{"compound": "ordered Cs0.5Rb0.5AuF4", "space_group": "Imm2", "method": "WC", "remark": "doubtful: the cell and its end members may not have kept one structure", "energy of mixing ΔE_mix (reference states: CsAuF4 and RbAuF4, both in space group Immm) [meV/atom]": 1.986}